Within LDA, a (010)-cut slab of GaInN2 (film thickness ~12 Å, plane indexed on the ordered lattice) is found to have an electron affinity of 4.95 eV.

GaInSb2 (11-20) [P3m1] (d_slab = 8.9 Å) was studied in PBE, where its electron affinity equals 3.60 eV.

A 2D slab of As4S3Se3 [Cm] (2-layer-thick film) was studied in PBE+D3(BJ) (remark: doubtful), where its electron affinity equals 4.48 eV.

Al2In3AsSb4 (11-20) [R3m] (d_slab = 8.9 Å) was studied in PBE+D3(BJ), where its electron affinity equals 3.89 eV.

Within PBEsol, the (10-10) surface of wurtzite ZnO [P63mc] (8.5 Å film) is found to have an electron affinity of 4.92 eV. Measurements on it find an electron affinity of 4.6 eV (single crystal, (10-10) face, sputtered and annealed, extrapolated to time zero after annealing, ARUPS).

A 2D slab of Ga3TlGe4Te4 [Cm] (1 layer thick) was studied in PBE+D3(BJ) (remark: doubtful), where its electron affinity equals 4.40 eV.

Within r2SCAN, a 2D slab of Ga6TeSe2S3 (remark: doubtful) is found to have an electron affinity of 3.87 eV.

Within rev-vdW-DF2, a sheet of Hf2ZrTi2S10 [C2] (1 layer) is found to have an electron affinity of 5.78 eV.